Relaxed structures from a DFT study of these cases:
- interstitial C in Pd2Si (P-62m)
- a neutral Pd vacancy in Pd2Si (P-62m); the lowest of the inequivalent Pd sites
- C trapped at a vacancy of Pd in Pd2Si (P-62m); the lowest of the inequivalent Pd sites
- a neutral Si vacancy in Pd2Si (P-62m); the lowest of the inequivalent Si sites
- C trapped at a vacancy of Si in Pd2Si (P-62m); the lowest of the inequivalent Si sites
- C migration by the interstitial mechanism in Pd2Si (P-62m)

They can include metastable forms, forms that only their symmetry keeps from distorting, and reference structures, such as a clean host or a free molecule. Many lattices were held, and may come from another functional. Learned potentials proposed many of the starting structures, and made any amorphous part.

A supercell (1 C, 72 Pd and 36 Si atoms), relaxed in r2SCAN:
109
Lattice="0 -11.2138 0 -9.7114 -5.6069 0 0 0 -14.034" pbc="T T T"
Pd -7.793 -9.052 -12.288
Pd -1.363 -9.059 -12.318
Pd -7.15 -5.687 -12.255
Pd -0.73 -5.668 -12.326
Si -3.307 -5.574 -12.253
Pd -4.437 -3.337 -12.25
Pd -1.269 -2.237 -12.253
Si -0.011 -0.053 -12.263
Pd -7.377 -13.537 -12.227
Si -6.388 -11.175 -12.234
Pd -3.903 -11.064 -12.225
Pd -4.703 -7.743 -12.225
Pd -8.855 -15.318 -10.575
Pd -8.19 -11.275 -10.579
Si -0.043 -7.49 -10.564
Pd -2.435 -7.115 -10.56
Pd -1.705 -11.215 -10.501
Pd -5.665 -9.701 -10.461
Si -9.682 -9.376 -10.53
Si -3.274 -9.351 -10.457
Si -6.488 -7.44 -10.466
Pd -8.854 -7.101 -10.505
Pd -4.954 -5.549 -10.469
Pd -2.334 -4.158 -10.508
Si -3.181 -1.887 -10.47
Pd -5.531 -12.659 -10.432
Si -6.437 -14.921 -10.349
Si -9.704 -16.799 -8.773
Pd -7.766 -13.417 -8.79
Si -6.505 -11.212 -8.752
Pd -7.841 -9.058 -8.768
Pd -1.254 -8.988 -8.791
Pd -4.537 -7.789 -8.754
Pd -0.674 -5.721 -8.8
Pd -7.184 -5.578 -8.766
Si -3.206 -5.623 -8.76
Pd -1.26 -2.211 -8.758
Pd -3.916 -11.129 -8.722
Pd -4.402 -3.369 -8.724
Pd -8.857 -15.322 -7.017
Si -6.476 -14.929 -7.017
Pd -5.61 -12.695 -7.017
Pd -8.204 -11.248 -7.017
Pd -1.69 -11.198 -7.018
Pd -5.675 -9.701 -7.017
Si -9.681 -9.344 -7.017
Si -3.256 -9.349 -7.018
Si -0.026 -7.489 -7.017
Si -6.477 -7.447 -7.016
Pd -8.84 -7.074 -7.017
Pd -2.401 -7.115 -7.018
Pd -4.953 -5.578 -7.017
Pd -2.3 -4.167 -7.017
Si -3.198 -1.872 -7.018
Si -9.704 -16.799 -5.261
Si -6.505 -11.212 -5.282
Pd -3.916 -11.129 -5.312
Pd -7.841 -9.058 -5.266
Pd -4.536 -7.79 -5.28
Pd -7.184 -5.577 -5.268
Si -3.206 -5.623 -5.274
Pd -4.402 -3.369 -5.311
Pd -1.26 -2.21 -5.276
Pd -7.766 -13.417 -5.244
Pd -1.255 -8.988 -5.244
Pd -0.674 -5.72 -5.235
Si -6.437 -14.921 -3.685
Pd -5.531 -12.659 -3.602
Pd -5.665 -9.701 -3.573
Si -3.274 -9.351 -3.577
Si -6.488 -7.44 -3.568
Pd -4.953 -5.55 -3.565
Si -3.181 -1.887 -3.565
Pd -8.856 -15.318 -3.46
Pd -8.19 -11.275 -3.455
Pd -1.705 -11.215 -3.533
Si -9.682 -9.375 -3.505
Si -0.043 -7.49 -3.47
Pd -8.854 -7.101 -3.529
Pd -2.434 -7.115 -3.475
Pd -2.334 -4.158 -3.527
Pd -7.375 -13.538 -1.807
Si -6.387 -11.175 -1.801
Pd -3.903 -11.064 -1.81
Pd -4.701 -7.744 -1.81
Pd -7.151 -5.684 -1.78
Si -3.306 -5.574 -1.782
Pd -4.436 -3.337 -1.785
Pd -1.27 -2.237 -1.781
Si -0.011 -0.052 -1.772
Pd -7.792 -9.052 -1.747
Pd -1.364 -9.059 -1.716
Pd -0.73 -5.668 -1.708
Pd -8.845 -15.463 0
C -8.366 -13.449 0
Pd -5.46 -12.61 0
Pd -8.112 -11.325 -0.001
Pd -1.721 -11.275 0
Pd -5.643 -9.705 0
Si -9.673 -9.404 -0.001
Si -3.282 -9.405 0
Si -0.399 -7.45 0
Si -6.498 -7.448 -0.001
Pd -8.876 -7.117 -0.001
Pd -2.634 -7.118 0
Pd -4.978 -5.551 -0.001
Pd -2.367 -4.157 0
Si -6.394 -3.705 0
Si -3.171 -1.92 0

A supercell (1 C, 72 Pd and 36 Si atoms), relaxed in r2SCAN:
109
Lattice="0 -11.2138 0 -9.7114 -5.6069 0 0 0 -14.034" pbc="T T T"
Si -6.465 -14.936 -14.031
Pd -8.887 -7.068 -14.027
Pd -2.399 -4.151 -13.975
Si -0.291 -3.801 -12.906
Pd -7.741 -13.412 -12.301
Si -6.43 -11.246 -12.276
Pd -3.903 -11.243 -12.262
Si -0.029 -11.148 -12.278
Pd -7.579 -8.944 -12.3
Pd -1.22 -8.949 -12.282
Pd -4.572 -7.807 -12.276
Pd -0.7 -5.996 -12.278
Si -3.287 -5.668 -12.268
Pd -7.172 -5.616 -12.265
Pd -1.586 -1.99 -12.259
Pd -4.56 -3.412 -12.234
Pd -8.914 -7.131 -10.568
Pd -2.325 -4.144 -10.566
Pd -8.826 -15.351 -10.514
Si -6.47 -14.948 -10.529
Pd -5.643 -12.692 -10.498
Pd -8.211 -11.182 -10.538
Pd -1.712 -11.13 -10.473
Pd -5.611 -9.748 -10.514
Si -3.265 -9.347 -10.488
Si -6.483 -7.464 -10.492
Pd -2.453 -7.131 -10.474
Pd -4.96 -5.602 -10.502
Si -9.71 -13.127 -10.432
Si -3.278 -13.056 -10.431
Si -9.701 -9.355 -10.129
Pd -7.756 -13.42 -8.759
Si -6.483 -11.208 -8.76
Pd -7.683 -8.97 -8.766
Pd -7.177 -5.665 -8.769
Pd -0.71 -5.702 -8.774
Si -9.698 -5.61 -8.767
Si -3.249 -5.601 -8.769
Pd -4.476 -3.39 -8.78
Pd -1.356 -2.153 -8.784
Pd -3.94 -11.204 -8.745
Pd -1.206 -8.968 -8.736
Pd -4.588 -7.796 -8.738
Pd -8.823 -15.365 -7.011
Si -6.47 -14.943 -7.008
Si -3.236 -13.077 -6.993
Pd -5.624 -12.707 -7.022
Pd -8.203 -11.211 -7.026
Pd -1.71 -11.191 -7.014
Pd -5.633 -9.733 -6.987
Si -3.252 -9.345 -6.994
Si -6.483 -7.462 -6.977
Si -0.002 -7.497 -6.986
Pd -8.885 -7.116 -7.01
Pd -2.409 -7.101 -7.016
Pd -4.957 -5.569 -7.017
Pd -2.35 -4.13 -7.03
Si -9.71 -9.356 -6.914
Pd -7.745 -13.429 -5.271
Si -6.488 -11.236 -5.27
Pd -3.929 -11.222 -5.276
Pd -7.787 -9.033 -5.25
Pd -1.216 -8.976 -5.277
Pd -4.551 -7.775 -5.283
Si -9.707 -5.612 -5.262
Pd -7.169 -5.646 -5.256
Si -3.23 -5.596 -5.273
Pd -0.692 -5.648 -5.262
Pd -4.449 -3.374 -5.274
Pd -1.317 -2.188 -5.257
Pd -5.612 -9.733 -3.56
Si -3.249 -9.342 -3.559
Si -6.464 -7.455 -3.576
Pd -8.829 -15.345 -3.512
Pd -5.608 -12.718 -3.528
Pd -8.188 -11.225 -3.502
Pd -1.71 -11.17 -3.54
Si -0.01 -7.485 -3.514
Pd -8.885 -7.12 -3.506
Pd -2.422 -7.112 -3.531
Pd -4.941 -5.573 -3.522
Pd -2.354 -4.147 -3.501
Si -0.008 -3.765 -3.478
Si -6.465 -3.738 -3.505
Si -3.22 -1.87 -3.523
Si -6.42 -11.238 -1.788
Pd -3.918 -11.209 -1.792
Si -0.008 -11.211 -1.776
Pd -7.605 -8.97 -1.801
Pd -1.226 -8.974 -1.785
Pd -4.586 -7.785 -1.784
Pd -0.699 -5.741 -1.783
Pd -7.16 -5.645 -1.778
Si -3.234 -5.602 -1.76
Pd -4.461 -3.383 -1.752
Pd -1.41 -2.137 -1.799
Pd -7.716 -13.426 -1.748
C -8.847 -9.158 -0.213
Si -9.702 -13.101 -0.096
Si -3.229 -13.068 -0.079
Pd -8.829 -15.357 -0.022
Pd -5.593 -12.699 -0.005
Pd -8.156 -11.152 -0.032
Pd -1.707 -11.141 -0.037
Pd -5.563 -9.759 -0.01
Si -3.237 -9.342 -0.045
Si -6.432 -7.444 -0.011
Pd -2.45 -7.12 -0.039
Pd -4.959 -5.575 -0.009

A supercell (1 C, 72 Pd and 36 Si atoms), relaxed in r2SCAN:
109
Lattice="0 -11.2138 0 -9.7114 -5.6069 0 0 0 -14.034" pbc="T T T"
Pd -5.554 -12.655 -13.988
Pd -1.714 -11.296 -13.998
Pd -8.189 -11.249 -13.978
Si -3.277 -9.372 -14.008
Si -9.636 -9.307 -13.966
Si -6.487 -7.471 -13.977
Pd -2.385 -7.076 -14.031
Si -6.498 -14.913 -13.95
Pd -5.013 -5.571 -13.892
Si 0 -7.508 -13.511
Pd -7.63 -13.465 -12.254
Si -6.433 -11.182 -12.258
Pd -3.924 -11.094 -12.259
Pd -1.423 -9.079 -12.28
Pd -7.739 -8.997 -12.256
Pd -4.505 -7.829 -12.271
Si -3.203 -5.576 -12.257
Pd -4.333 -3.325 -12.284
Pd -1.235 -2.289 -12.286
Si -0.021 -0.016 -12.275
Pd -7.213 -5.549 -12.245
Pd -0.705 -5.524 -12.234
Pd -4.958 -5.585 -10.572
Pd -8.906 -15.303 -10.529
Si -6.482 -14.946 -10.502
Pd -5.584 -12.688 -10.52
Pd -1.717 -11.258 -10.529
Pd -8.18 -11.238 -10.534
Pd -5.643 -9.708 -10.485
Si -3.26 -9.357 -10.471
Si -9.688 -9.332 -10.463
Si -6.475 -7.448 -10.526
Pd -8.845 -7.071 -10.515
Pd -2.385 -7.097 -10.511
Pd -2.366 -4.131 -10.45
Si -3.228 -1.886 -10.474
Si -0.018 -7.461 -10.429
Pd -7.705 -13.444 -8.77
Si -6.479 -11.228 -8.77
Pd -3.925 -11.184 -8.77
Si -0.003 -11.2 -8.77
Pd -7.786 -9.022 -8.769
Pd -1.329 -9.048 -8.77
Pd -4.564 -7.76 -8.77
Si -3.286 -5.623 -8.77
Pd -0.679 -5.63 -8.769
Pd -7.165 -5.545 -8.77
Pd -4.548 -3.424 -8.77
Pd -1.233 -2.206 -8.769
Pd -5.643 -9.708 -7.054
Si -3.26 -9.357 -7.07
Si -9.688 -9.331 -7.076
Si -0.018 -7.461 -7.11
Pd -2.366 -4.13 -7.089
Si -3.228 -1.885 -7.064
Pd -8.906 -15.303 -7.01
Si -6.482 -14.946 -7.038
Pd -5.584 -12.688 -7.019
Pd -1.717 -11.258 -7.01
Pd -8.179 -11.238 -7.005
Si -6.475 -7.448 -7.014
Pd -8.845 -7.071 -7.024
Pd -2.386 -7.097 -7.028
Pd -4.958 -5.585 -6.967
Pd -7.629 -13.466 -5.285
Si -6.432 -11.182 -5.281
Pd -3.924 -11.094 -5.279
Pd -1.422 -9.079 -5.26
Pd -7.737 -8.996 -5.282
Pd -4.505 -7.83 -5.268
Si -3.204 -5.576 -5.283
Pd -7.213 -5.549 -5.294
Pd -0.706 -5.524 -5.305
Pd -4.334 -3.326 -5.255
Pd -1.235 -2.288 -5.253
Si -0.02 -0.016 -5.264
Si 0 -7.508 -4.029
Si -6.498 -14.914 -3.589
Pd -5.554 -12.655 -3.55
Pd -8.189 -11.248 -3.561
Si -9.636 -9.307 -3.574
Si -6.487 -7.471 -3.561
Pd -5.013 -5.572 -3.646
Pd -8.925 -15.289 -3.504
Pd -1.714 -11.296 -3.541
Pd -5.665 -9.721 -3.472
Si -3.277 -9.372 -3.53
Pd -2.385 -7.075 -3.507
Pd -8.821 -7.049 -3.499
Si -3.205 -1.907 -3.497
Pd -2.3 -4.172 -3.392
Pd -7.471 -13.589 -1.752
Si -6.504 -11.26 -1.752
Pd -3.923 -11.186 -1.752
Si -0.027 -11.179 -1.753
Pd -1.605 -9.182 -1.752
Pd -7.899 -9.09 -1.752
Pd -4.658 -7.761 -1.752
Pd -0.244 -6.719 -1.753
Si -3.659 -5.621 -1.752
Pd -7.161 -5.501 -1.752
C -1.822 -5.543 -1.754
Pd -4.57 -3.39 -1.752
Pd -1.198 -2.23 -1.753
Pd -2.299 -4.173 -0.115
Pd -8.925 -15.289 -0.001
Pd -5.666 -9.721 -0.033
Pd -8.821 -7.049 -0.006
Si -3.205 -1.908 -0.009

A supercell (1 C, 72 Pd and 36 Si atoms), relaxed in r2SCAN:
109
Lattice="0 -11.2138 0 -9.7114 -5.6069 0 0 0 -14.034" pbc="T T T"
Pd -8.845 -15.367 -14.004
Pd -5.633 -12.713 -14.028
Pd -5.604 -9.761 -13.977
Pd -8.864 -7.114 -13.987
Pd -4.933 -5.646 -14.022
Pd -2.44 -4.089 -14.009
Si -6.465 -3.765 -14.032
Si -9.694 -13.141 -13.932
Pd -8.221 -11.254 -13.945
Si -0.088 -3.682 -13.785
Si -6.437 -7.452 -13.726
Pd -3.908 -11.301 -12.261
Si -0.043 -11.198 -12.27
Pd -1.304 -9.004 -12.29
Pd -4.385 -7.865 -12.301
Pd -7.169 -5.567 -12.261
Si -3.225 -5.612 -12.273
Pd -4.574 -3.417 -12.257
Pd -1.38 -2.128 -12.265
Pd -7.723 -13.448 -12.239
Si -6.441 -11.259 -12.234
Pd -7.746 -9.031 -12.241
Pd -0.706 -5.569 -12.241
Pd -8.863 -15.347 -10.523
Si -9.698 -13.089 -10.488
Si -3.251 -13.066 -10.482
Pd -5.62 -12.706 -10.473
Pd -8.192 -11.213 -10.509
Pd -1.714 -11.19 -10.493
Pd -5.6 -9.721 -10.538
Si -3.221 -9.333 -10.489
Si -6.488 -7.484 -10.486
Pd -8.873 -7.098 -10.534
Pd -2.354 -7.078 -10.504
Pd -4.951 -5.656 -10.54
Pd -2.413 -4.103 -10.524
Si -6.467 -3.755 -10.497
Si -0.025 -3.738 -10.478
Pd -7.77 -13.423 -8.771
Si -6.474 -11.188 -8.771
Pd -3.932 -11.185 -8.771
Pd -7.722 -8.992 -8.771
Pd -1.246 -8.989 -8.771
Pd -4.483 -7.833 -8.771
Si -9.701 -5.613 -8.771
Pd -7.166 -5.613 -8.771
Si -3.249 -5.606 -8.771
Pd -0.702 -5.546 -8.771
Pd -4.562 -3.458 -8.771
Pd -1.291 -2.199 -8.771
Si -9.698 -13.089 -7.055
Si -3.251 -13.066 -7.06
Pd -5.62 -12.706 -7.069
Si -3.221 -9.333 -7.054
Si -6.488 -7.484 -7.056
Si -0.025 -3.738 -7.064
Pd -8.862 -15.347 -7.02
Pd -8.193 -11.212 -7.033
Pd -1.714 -11.19 -7.049
Pd -5.601 -9.721 -7.004
Pd -8.873 -7.098 -7.007
Pd -2.354 -7.077 -7.039
Pd -4.951 -5.656 -7.002
Pd -2.413 -4.103 -7.018
Si -6.467 -3.755 -7.045
Pd -7.723 -13.447 -5.302
Si -6.441 -11.259 -5.308
Pd -3.909 -11.301 -5.281
Si -0.043 -11.197 -5.272
Pd -7.745 -9.03 -5.301
Pd -1.303 -9.003 -5.252
Pd -7.169 -5.567 -5.282
Si -3.225 -5.612 -5.269
Pd -0.706 -5.57 -5.301
Pd -4.576 -3.417 -5.285
Pd -1.381 -2.127 -5.277
Pd -4.385 -7.865 -5.241
Si -6.437 -7.452 -3.816
Si -0.09 -3.682 -3.761
Si -9.694 -13.14 -3.609
Pd -8.222 -11.251 -3.596
Pd -5.604 -9.761 -3.564
Pd -8.865 -7.114 -3.556
Pd -8.845 -15.366 -3.538
Si -3.249 -13.047 -3.483
Pd -5.633 -12.713 -3.513
Pd -1.715 -11.182 -3.462
Si -3.203 -9.3 -3.464
Pd -2.297 -7.021 -3.452
Pd -4.933 -5.646 -3.52
Pd -2.441 -4.089 -3.534
Si -6.465 -3.765 -3.51
Pd -7.731 -13.466 -1.754
Si -6.432 -11.261 -1.754
Pd -3.946 -11.186 -1.754
C -8.131 -10.255 -1.751
Pd -1.144 -8.944 -1.754
Pd -7.245 -8.452 -1.754
Pd -4.383 -7.891 -1.754
Si -9.666 -5.636 -1.754
Pd -7.146 -5.556 -1.754
Si -3.231 -5.57 -1.754
Pd -0.532 -5.176 -1.755
Pd -4.584 -3.441 -1.754
Pd -1.268 -2.212 -1.754
Pd -2.297 -7.021 -0.056
Si -3.248 -13.048 -0.025
Pd -1.715 -11.182 -0.047
Si -3.203 -9.3 -0.044

A supercell (1 C, 72 Pd and 36 Si atoms), relaxed in r2SCAN:
109
Lattice="0 -11.2138 0 -9.7114 -5.6069 0 0 0 -14.034" pbc="T T T"
Pd -8.847 -15.322 -13.983
Si -6.475 -14.947 -13.984
Si -3.24 -13.06 -13.982
Pd -5.612 -12.708 -13.993
Si -3.243 -9.341 -14.012
Si -6.466 -7.478 -13.978
Si -0.014 -7.479 -13.967
Pd -4.97 -5.604 -13.993
Si -0.003 -3.734 -13.902
Pd -7.748 -13.41 -12.253
Si -6.485 -11.208 -12.276
Pd -3.92 -11.221 -12.27
Pd -7.734 -8.995 -12.328
Pd -1.27 -8.99 -12.27
Pd -4.538 -7.808 -12.267
Pd -7.173 -5.612 -12.252
Si -3.236 -5.593 -12.277
Pd -0.697 -5.615 -12.331
Pd -4.503 -3.399 -12.255
Pd -1.288 -2.192 -12.33
Si -0.003 -0.01 -12.277
Pd -8.861 -15.338 -10.525
Si -6.477 -14.946 -10.509
Si -3.246 -13.079 -10.518
Pd -5.625 -12.692 -10.519
Pd -8.203 -11.194 -10.526
Pd -1.714 -11.218 -10.536
Pd -5.629 -9.726 -10.537
Si -3.24 -9.342 -10.53
Si -6.473 -7.465 -10.509
Si -0.002 -7.476 -10.518
Pd -8.866 -7.104 -10.521
Pd -2.381 -7.082 -10.54
Pd -4.949 -5.598 -10.517
Pd -2.36 -4.119 -10.527
Si -0.001 -3.733 -10.448
Pd -7.764 -13.408 -8.774
Si -6.474 -11.207 -8.774
Pd -3.93 -11.191 -8.774
Si -0.011 -11.203 -8.774
Pd -7.726 -8.995 -8.774
Pd -1.288 -9.008 -8.774
Pd -4.503 -7.819 -8.775
Pd -7.173 -5.596 -8.774
Si -3.234 -5.609 -8.775
Pd -0.697 -5.629 -8.774
Pd -4.485 -3.387 -8.775
Pd -1.293 -2.188 -8.774
Si 0 -3.734 -7.101
Pd -8.861 -15.338 -7.024
Si -6.477 -14.946 -7.04
Si -3.246 -13.079 -7.031
Pd -5.625 -12.692 -7.03
Pd -8.203 -11.194 -7.023
Pd -1.715 -11.219 -7.013
Pd -5.629 -9.726 -7.012
Si -3.24 -9.342 -7.018
Si -6.473 -7.465 -7.04
Si -0.002 -7.476 -7.032
Pd -8.866 -7.105 -7.028
Pd -2.381 -7.082 -7.01
Pd -4.949 -5.598 -7.032
Pd -2.36 -4.119 -7.022
Pd -7.748 -13.41 -5.296
Si -6.485 -11.208 -5.273
Pd -3.921 -11.221 -5.279
Pd -1.27 -8.991 -5.279
Pd -4.54 -7.808 -5.282
Pd -7.173 -5.612 -5.296
Si -3.237 -5.594 -5.272
Pd -4.504 -3.399 -5.294
Si -0.003 -0.01 -5.272
Pd -7.734 -8.995 -5.221
Pd -0.697 -5.617 -5.218
Pd -1.286 -2.194 -5.218
Pd -8.847 -15.322 -3.566
Si -6.475 -14.947 -3.564
Si -3.24 -13.061 -3.568
Pd -5.612 -12.708 -3.556
Si -6.466 -7.478 -3.571
Si -0.015 -7.479 -3.581
Pd -4.97 -5.604 -3.556
Si -0.002 -3.735 -3.647
Pd -8.168 -11.228 -3.475
Pd -1.702 -11.149 -3.507
Pd -5.582 -9.767 -3.514
Si -3.243 -9.341 -3.537
Pd -8.854 -7.058 -3.467
Pd -2.442 -7.105 -3.516
Pd -2.412 -4.13 -3.471
Si -9.693 -16.704 -1.758
Pd -7.672 -13.482 -1.757
Si -6.398 -11.278 -1.757
Pd -3.902 -11.328 -1.758
Pd -7.575 -8.914 -1.758
Pd -1.155 -8.891 -1.758
Pd -4.635 -7.782 -1.757
Pd -0.701 -5.798 -1.758
Si -3.337 -5.643 -1.758
Pd -7.154 -5.482 -1.757
C -0.001 -3.733 -1.757
Pd -4.616 -3.441 -1.757
Pd -1.437 -2.101 -1.758
Pd -8.168 -11.228 -0.041
Pd -1.702 -11.149 -0.009
Pd -5.582 -9.767 -0.001
Pd -8.855 -7.058 -0.048
Pd -2.442 -7.104 0.001
Pd -2.412 -4.129 -0.045

A supercell (1 C, 72 Pd and 36 Si atoms), relaxed in r2SCAN:
109
Lattice="0 -11.2138 0 -9.7114 -5.6069 0 0 0 -14.034" pbc="T T T"
Pd -5.579 -12.654 -14.028
Pd -8.174 -11.294 -14.008
Pd -1.737 -11.137 -13.96
Pd -2.329 -4.139 -14.005
Si -3.232 -13.065 -13.949
Si -6.4 -7.421 -13.849
Pd -8.805 -7.17 -13.791
Si -9.71 -9.475 -13.732
Pd -7.677 -13.502 -12.268
Si -6.461 -11.23 -12.26
Pd -3.947 -11.105 -12.278
Pd -1.152 -8.91 -12.257
Pd -4.527 -7.812 -12.27
Pd -0.701 -5.751 -12.261
Si -3.246 -5.619 -12.273
Pd -4.473 -3.383 -12.276
Pd -1.359 -2.158 -12.259
Si -9.704 -16.725 -12.236
Pd -7.744 -9.099 -12.199
Pd -7.14 -5.491 -12.243
Pd -8.863 -7.105 -10.572
Si -6.449 -14.934 -10.483
Pd -5.577 -12.685 -10.536
Pd -8.191 -11.28 -10.51
Pd -1.718 -11.188 -10.533
Pd -5.631 -9.722 -10.482
Si -9.691 -9.377 -10.493
Si -3.255 -9.348 -10.486
Si -6.474 -7.461 -10.492
Si -0.016 -7.505 -10.45
Pd -2.418 -7.104 -10.505
Pd -4.941 -5.588 -10.513
Pd -2.346 -4.141 -10.534
Si -3.216 -1.871 -10.509
Pd -8.84 -15.342 -10.445
Pd -7.657 -13.451 -8.771
Si -6.465 -11.23 -8.771
Pd -3.915 -11.205 -8.771
Pd -7.801 -9.037 -8.772
Pd -1.296 -9.017 -8.771
Pd -4.541 -7.792 -8.771
Pd -7.165 -5.688 -8.771
Si -3.233 -5.591 -8.771
Pd -0.698 -5.633 -8.771
Pd -4.453 -3.374 -8.771
Pd -1.288 -2.196 -8.771
Si -0.011 -0.054 -8.771
Pd -8.84 -15.342 -7.097
Si -6.449 -14.934 -7.059
Pd -5.632 -9.722 -7.06
Si -3.256 -9.348 -7.056
Si -0.016 -7.505 -7.092
Pd -5.577 -12.685 -7.006
Pd -8.191 -11.279 -7.032
Pd -1.718 -11.188 -7.009
Si -9.691 -9.377 -7.049
Si -6.474 -7.461 -7.05
Pd -8.862 -7.105 -6.97
Pd -2.418 -7.104 -7.038
Pd -4.942 -5.588 -7.029
Pd -2.346 -4.141 -7.008
Si -3.216 -1.871 -7.032
Si -9.704 -16.725 -5.307
Pd -7.676 -13.502 -5.274
Si -6.461 -11.23 -5.282
Pd -3.948 -11.104 -5.264
Pd -7.746 -9.099 -5.341
Pd -1.153 -8.91 -5.285
Pd -4.528 -7.811 -5.272
Pd -0.701 -5.75 -5.282
Si -3.246 -5.619 -5.27
Pd -7.141 -5.491 -5.299
Pd -4.473 -3.383 -5.267
Pd -1.356 -2.16 -5.283
Si 0.001 -3.869 -3.809
Si -6.401 -7.421 -3.693
Pd -8.806 -7.169 -3.75
Si -3.232 -13.065 -3.595
Pd -1.738 -11.136 -3.584
Pd -8.818 -15.36 -3.465
Si -6.442 -14.897 -3.502
Pd -5.579 -12.654 -3.514
Pd -8.174 -11.295 -3.534
Pd -5.723 -9.693 -3.46
Si -3.335 -9.317 -3.488
Si -0.024 -7.5 -3.495
Pd -2.439 -7.109 -3.5
Pd -4.948 -5.531 -3.493
Pd -2.33 -4.14 -3.538
Pd -7.643 -13.479 -1.754
Si -6.515 -11.216 -1.754
Pd -3.926 -11.087 -1.754
Si -0.177 -11.066 -1.755
Pd -8.288 -9.089 -1.755
Pd -1.28 -8.945 -1.754
Pd -4.654 -7.727 -1.754
C -9.081 -7.116 -1.753
Pd -7.197 -5.876 -1.754
Pd -0.689 -5.689 -1.754
Si -3.216 -5.575 -1.754
Pd -4.367 -3.302 -1.754
Pd -1.529 -2.073 -1.756
Pd -8.818 -15.361 -0.044
Si -6.442 -14.897 -0.006
Pd -5.723 -9.693 -0.048
Si -3.334 -9.318 -0.021
Si -0.024 -7.5 -0.014
Pd -2.438 -7.109 -0.008
Pd -4.948 -5.53 -0.016

A supercell (1 C, 71 Pd and 36 Si atoms), relaxed in r2SCAN:
108
Lattice="0 -11.2138 0 -9.7114 -5.6069 0 0 0 -14.034" pbc="T T T"
Pd -5.55 -12.659 -14.027
Pd -1.713 -11.301 -14.028
Pd -5.638 -9.71 -13.984
Si -9.682 -9.335 -14.013
Si -6.477 -7.452 -13.956
Pd -8.828 -7.072 -13.971
Pd -4.976 -5.567 -13.968
Si -6.467 -14.918 -13.948
Si -3.259 -9.39 -13.945
Si -0.067 -7.436 -13.944
Pd -0.682 -5.601 -12.375
Pd -7.772 -13.408 -12.33
Si -6.501 -11.227 -12.281
Pd -3.927 -11.187 -12.258
Si -0.006 -11.189 -12.279
Pd -7.781 -9.038 -12.258
Pd -1.304 -9.033 -12.329
Si -3.202 -5.591 -12.296
Pd -4.399 -3.355 -12.293
Pd -1.248 -2.269 -12.291
Pd -4.572 -7.781 -12.242
Pd -7.187 -5.52 -12.249
Pd -8.893 -15.309 -10.502
Si -6.491 -14.947 -10.505
Pd -5.631 -12.714 -10.547
Pd -8.207 -11.233 -10.522
Pd -1.717 -11.237 -10.542
Pd -5.635 -9.736 -10.516
Si -3.253 -9.361 -10.532
Si -9.693 -9.336 -10.499
Si -6.468 -7.458 -10.511
Si -0.022 -7.473 -10.461
Pd -8.846 -7.075 -10.532
Pd -2.384 -7.104 -10.55
Pd -4.945 -5.571 -10.536
Pd -2.341 -4.157 -10.518
Si -3.234 -1.894 -10.527
Pd -7.73 -13.423 -8.771
Si -6.468 -11.229 -8.771
Pd -3.933 -11.242 -8.77
Si -0.021 -11.224 -8.771
Pd -7.755 -9.01 -8.771
Pd -1.351 -9.041 -8.771
Pd -4.532 -7.792 -8.771
Pd -0.697 -5.657 -8.771
Pd -7.17 -5.577 -8.771
Si -3.244 -5.619 -8.771
Pd -4.46 -3.376 -8.771
Pd -1.267 -2.213 -8.771
Si -0.022 -7.473 -7.081
Pd -8.893 -15.309 -7.039
Si -6.491 -14.947 -7.036
Pd -5.631 -12.714 -6.993
Pd -8.207 -11.233 -7.02
Pd -1.717 -11.237 -6.999
Pd -5.635 -9.736 -7.025
Si -3.253 -9.36 -7.009
Si -9.693 -9.336 -7.043
Si -6.468 -7.459 -7.03
Pd -8.846 -7.076 -7.009
Pd -2.384 -7.104 -6.992
Pd -4.945 -5.572 -7.005
Pd -2.341 -4.157 -7.023
Si -3.234 -1.893 -7.013
Si -6.502 -11.227 -5.26
Pd -3.928 -11.186 -5.284
Si -0.006 -11.189 -5.263
Pd -7.782 -9.039 -5.283
Pd -4.57 -7.782 -5.299
Pd -7.187 -5.52 -5.293
Pd -1.248 -2.27 -5.251
Pd -7.772 -13.408 -5.211
Pd -1.304 -9.032 -5.212
Si -3.201 -5.591 -5.245
Pd -0.681 -5.6 -5.165
Pd -4.4 -3.356 -5.249
Si -6.467 -14.918 -3.593
Pd -5.639 -9.71 -3.557
Si -3.259 -9.39 -3.597
Si -6.477 -7.452 -3.586
Si -0.065 -7.437 -3.593
Pd -8.828 -7.072 -3.57
Pd -4.976 -5.567 -3.573
Pd -5.551 -12.659 -3.514
Pd -1.713 -11.3 -3.514
Si -9.682 -9.335 -3.527
Pd -2.465 -7.12 -3.468
Si -3.202 -1.938 -3.472
Pd -8.877 -15.336 -3.445
Pd -8.171 -11.221 -3.414
Pd -2.345 -4.192 -3.392
Pd -7.523 -13.545 -1.753
C -9.628 -13.181 -1.752
Si -6.38 -11.153 -1.754
Pd -3.892 -11.027 -1.754
Pd -1.462 -9.126 -1.754
Pd -7.751 -8.971 -1.754
Pd -4.731 -7.733 -1.754
Si -9.696 -5.702 -1.754
Pd -7.146 -5.699 -1.754
Si -3.364 -5.642 -1.754
Pd -4.564 -3.417 -1.754
Pd -1.123 -2.298 -1.754
Pd -8.877 -15.337 -0.063
Pd -8.169 -11.222 -0.092
Pd -2.344 -4.192 -0.116
Pd -2.466 -7.12 -0.039
Si -3.202 -1.939 -0.036
